DFT results

compound & space group & case & functional & result \\
\hline
3C-SiC & F-43m & uniaxial ε_[001] = +2.4%, ε⊥ = 0 & RPBE & wavenumber of the lowest-lying optical phonon at the Brillouin zone centre (negative if imaginary) 746.4 cm⁻¹ \\
SnCdSeTe & P4/mmm & - & PET-MAD-S 1.6 (machine-learned potential) & wavenumber of the lowest-lying optical phonon at the Brillouin zone centre (negative if imaginary) -65.68 cm⁻¹ \\
CdI2-type MgBr2 & - & (0001)-plane biaxial strain: +0.5% & PBE+D3(BJ) & wavenumber of the lowest-lying optical phonon at the Brillouin zone centre (negative if imaginary) 93.45 cm⁻¹; mean electronic dielectric constant ε∞ 3.421 \\
antiperovskite ErRh3C & - & - & SevenNet-l3i5 (machine-learned potential) & wavenumber of the lowest-lying optical phonon at the Brillouin zone centre (negative if imaginary) 98.78 cm⁻¹ \\